MS-B86bl gives TiCuZnAl in Pmmm a mean density of states in a window of roughly ±0.2 eV centred on E_F of 0.661 states/eV per atom and a mean Fermi speed of 3.800 10⁵ m/s.
AM05 predicts that HfRu3B in Pm-3m has a ΔH_f of -0.5 eV atom⁻¹.